DFT results

Q: What does DFT-PBEsol give for monoclinic Fe$_3$Ni$_5$ in P2/m?
A: The density of states within about 0.4 eV of the Fermi energy is 1.007 states/eV per atom, the spin polarization ratio near the Fermi energy is -45.79 %, the Hill shear modulus is 97.84 GPa, the isotropic Young's modulus in the Voigt–Reuss–Hill (VRH) scheme is 255.4 GPa, the highest Γ-point phonon frequency of the simulation cell is 292.0 cm^-1 and the maximum local spin moment is 2.664 μ_B.

Task: estimate the DFT-r2SCAN result for hexagonal Ba$_3$Ca$_3$Sr$_2$Ta$_4$O$_{18}$ in P$\bar{6}$.
Answer: highest Γ-point phonon frequency of the simulation cell 833.3 cm^-1

Task: estimate the DFT-r2SCAN result for tetragonal CdSnZn$_2$Te$_4$ in I$\bar{4}$.
Answer: calculated smallest valence-to-conduction band gap at the same k-point 1.530 eV

Q: What does optB88-vdW give for rhombohedral MgGeTe$_2$ in R$\bar{3}$m?
A: The effective mass of electrons is 0.19 m_0.

Q: What does DFT-PBEsol give for monoclinic CsK$_3$Au$_2$P$_2$ in Pm?
A: The volume is 29.1 Å³ per atom.

Task: estimate the DFT-PBEsol result for CrRh2 in P63/mmc (-1% biaxial strain in the (11-20) plane).
Answer: density of states within about 0.2 eV of the Fermi energy 0.788 states/eV per atom, E(ε) − E(0) 4.977 meV/atom and average in-plane stress (σ$_{xx}$ + σ$_{yy}$)/2 (tensile > 0) -6.201 GPa

Task: estimate the DFT-r2SCAN result for trigonal InGaAlAs$_3$ in P3m1 ([0001] axis strained uniaxially by +3%).
Answer: a-axis lattice constant 4.086 Å, c-axis length 10.41 Å, density 4.813 g cm⁻³, average nearest-neighbor distance 2.511 Å, smallest first-neighbour distance of indium 2.592 Å and maximum first-shell In–neighbour separation r$_{max}$ 2.685 Å

Q: What does MACE-MPA-0 (machine-learned potential) give for monoclinic Mn$_2$Fe$_2$PdCo in P2/m (remark: without LO-TO splitting)?
A: The highest-frequency Γ mode without LO–TO splitting is 227 cm^-1.

Task: estimate the DFT-r2SCAN result for tetragonal Mo$_3$Sn in P4/mmm (fixed Ta$_3$Sn cell).
Answer: ρ$_{0λ}$ within the basal plane 8.152 10⁻¹⁶ Ω m² and out-of-plane (c-axis) ρλ product 9.616 10⁻¹⁶ Ω m²

Task: estimate the DFT-PBEsol result for Al4AsSb3 in Amm2.
Answer: effective mass of electrons 0.11 m_0

Q: What does PBE0-1/3 give for trigonal Cd$_4$Zn$_2$STe$_5$ in P3m1?
A: The calculated smallest valence-to-conduction band gap at the same k-point is 2.208 eV.

Q: What does SevenNet-l3i5 (machine-learned potential) give for monoclinic Ag$_2$W$_3$Mo$_3$O$_{16}$ in C2 (remark: without LO-TO splitting)?
A: The highest-frequency Γ mode without LO–TO splitting is 798 cm^-1.